First-principles data

KTaB2O6 (R-3m) by r2SCAN → bulk modulus 74 GPa
AuLiC2 (P-6m2) by r2SCAN → bulk modulus 56 GPa
Zn15Lu4 (Pmmm) by r2SCAN → bulk modulus 87 GPa
Cs2KAs (P63/mmc) by r2SCAN+rVV10 → bulk modulus 14 GPa
M'-lutetium orthotantalate (P2/c) by r2SCAN → bulk modulus 134 GPa
Co3Sc2Si (P63/mmc), nonmagnetic calculation by r2SCAN → bulk modulus 168 GPa
tetragonal AISe by r2SCAN+rVV10 → bulk modulus 54 GPa; vs measured: bulk modulus 42 GPa (chalcopyrite)
BiO2 (C2/c) by r2SCAN+rVV10 → bulk modulus 93 GPa
Pt2YKAs2 (P63/mmc) by r2SCAN → bulk modulus 66 GPa
BePtZr (P63/mmc), nonmagnetic calculation by r2SCAN → bulk modulus 162 GPa
ZnCeSi (P63/mmc) by r2SCAN → bulk modulus 74 GPa
Fe2Be3Ga (R-3m) by r2SCAN → bulk modulus 149 GPa